Simulation summary

Cs2In2Sb3 [P21/c, #14] was studied in r²SCAN+rVV10, where its formation energy from the elements equals -0.53 eV per atom.
tetragonal chromium monoboride was studied in PBEsol, where its formation energy from the elements equals -0.59 eV per atom. In experiments on CrB (orthorhombic, Cmcm), the formation enthalpy is -75.4 kJ/mol.
Sr2Ti6O11N2 [C2/m, #12] was studied in r2SCAN, where its formation energy from the elements equals -3.10 eV per atom.
Within r²SCAN+rVV10, NH4PbCl3 [Pnma, #62] is found to have a formation energy from the elements of -0.94 eV per atom.
CaCu2In [Pmma, #51] was studied in r2SCAN, where its formation energy from the elements equals -0.28 eV per atom.
Within r2SCAN, ramsdellite titania (ISPIN = 1) is found to have a formation energy from the elements of -3.27 eV per atom. When TiO2 (phase not stated) is measured, the formation enthalpy is -939.7 kJ/mol (298.15 K).
Within PBE0, K8Li8Pb7TiF48 [P312, #149] is found to have a formation energy from the elements of -2.62 eV per atom.
Na2HgF4 [I41/amd, #141] was studied in r²SCAN+rVV10, where its formation energy from the elements equals -2.40 eV per atom.
Sr3Ga2As4 [C2/c] was studied in LDA, where its formation energy from the elements equals -0.91 eV per atom.
Within PBE0, LiAg7Au8F32 [C2, #5] (ISPIN = 1) is found to have a formation energy from the elements of -1.26 eV per atom.
Within r2SCAN, Fe11Co5 [P4/mmm, #123] is found to have a formation energy from the elements of -0.15 eV per atom.
ScTiO [P4/nmm, #129] was studied in r²SCAN+rVV10, where its formation energy from the elements equals -2.16 eV per atom.